{"formula": "amorphous InGaZnO4 (cooled at 270 K/ps)", "case": "In atom (bonded to 5 O; 2.60 Å from the defect) at an O vacancy (charge +2; the missing O was bonded to 2 In and 2 Zn; nearest metals Zn at 1.6 Å, Zn at 1.9 Å, In at 2.5 Å, In at 2.6 Å and Ga at 3.0 Å)", "xc": "r2SCAN meta-GGA", "remark": "not checked against measurements; a learned potential made the glass; includes a lasting rearrangement of the glass; without the cell's charged background, about 0.2 eV higher per unit of positive charge; with the core hole its sign may differ", "initial-state In 1s binding-energy shift (relative to its element's mean in the defect-free film) [eV]": 0.14, "initial-state In 1s binding-energy shift (relative to the same atom without the defect) [eV]": -0.03}